Simulation summary

wurtzite zinc oxide [No. 186], Cu interstitial, defects of charge +1 at 1 × 10²⁰ cm⁻³, no scattering by free electrons or holes by PBEsol (partly with r2SCAN force constants) + T-matrix and Boltzmann transport (remark: the same calculation in r2SCAN missed its lab check on dopants that give free carriers; the defect's scattering is probably a little low; the longest shear waves are probably too slow) => average phonon-defect scattering rate at 0.5 THz due to force-constant changes only 0.036 ns⁻¹, average phonon-defect scattering rate at 1 THz due to force-constant changes only 0.78 ns⁻¹